Calculations on ordered Sc0.25Ga0.5Al0.25N [Cmmm, no. 65] with DFT-r2SCAN yield an electron band mass of 0.22 m0.

With PBEsol+D3(BJ), we obtain for rock-salt SrO [Fm-3m] (+1% biaxial strain in the (111) plane) an electron band mass of 0.50 m0. Experiment gives unstrained SrO (Fm-3m) an electron mass of 0.77 m_e (polaron, Hall mobility).

Calculations on ordered Sc0.5Al0.5N [R3m, no. 160] (at the lattice parameters of GaAlN2) with DFT-PBE yield an electron band mass of 1.71 m0.

Calculations on TaNaN2 [R-3m, no. 166] with PW91+SOC yield an electron band mass of 0.61 m0.

With DFT-r2SCAN, we obtain for AlB2N2P [I-4m2, no. 119] (uniaxial [100] strain of -1.2%) an electron band mass of 0.34 m0.

With DFT (LDA), we obtain for PtHfSi [F-43m, no. 216] (+2.4% equibiaxial strain in (001)) an electron band mass of 1.24 m0.

With DFT-PBE, we obtain for zinc-blende Si0.5Ge0.5 an electron band mass of 0.27 m0.

Calculations on marcasite FeS2 with DFT (LDA) yield an electron band mass of 1.42 m0.

With GLLB-SC, we obtain for zinc-blende ZnO (10 GPa) an electron band mass of 0.24 m0. In the lab, ZnO (P63mc) at ambient pressure shows an electron mass of 0.26 m_e.

With DFT-PBE, we obtain for antifluorite Na2Se (2 GPa) an electron band mass of 0.24 m0.

With DFT (LDA), we obtain for Cu2YLaO4 [P2/m, no. 10] an electron band mass of 0.63 m0.

Calculations on NaCsS [P4/nmm, no. 129] (1.5 GPa) with DFT-PBEsol yield an electron band mass of 0.59 m0.

Calculations on BeTe [F-43m, no. 216] with DFT-PBEsol yield an electron band mass of 0.34 m0.

With DFT-PBE, we obtain for CuAu-ordered Ga0.5Al0.5As (uniaxial [001] strain of +0.8%) (remark: doubtful) an electron band mass of 0.08 m0.

With GLLB-SC, we obtain for tetragonal MgF2 (2 GPa) an electron band mass of 0.60 m0.

With DFT-PBEsol, we obtain for LiISe3 [P63, no. 173] an electron band mass of 0.60 m0.

Calculations on wurtzite ZnTe (6 GPa) with DFT (LDA) (remark: doubtful: the result may have an error that comes from the set-up or the analysis) yield an electron band mass of 0.13 m0. Experimentally, ZnTe (F-43m) at ambient pressure has an electron mass of 0.124 m_e.

With DFT-PBEsol, we obtain for zircon-type LuVO4 [I41/amd] an electron band mass of 1.09 m0.

Calculations on 3C-SiC [F-43m] (-1.2% biaxial strain in the (001) plane) with GFN1-xTB (tight binding) yield an electron band mass of 0.43 m0. When unstrained SiC (zincblende, F-43m) is measured, the electron mass is 0.31 m_e.

Calculations on rock-salt NaH with PBEsol+D3 yield an electron band mass of 0.45 m0.

Calculations on AlB3N4 [P-43m, no. 215] with DFT-r2SCAN yield an electron band mass of 0.40 m0.

Calculations on ZrO2 [P42/nmc] (+2% uniaxial strain along [110]) with mBJ yield an electron band mass of 0.97 m0.

With revPBE, we obtain for cubic BAs [F-43m, no. 216] (+3% equibiaxial strain in (001)) an electron band mass of 0.31 m0.

Calculations on GaAl2N3 [I4/mmm] (+3% uniaxial strain along [100]) with rev-vdW-DF2 yield an electron band mass of 0.35 m0.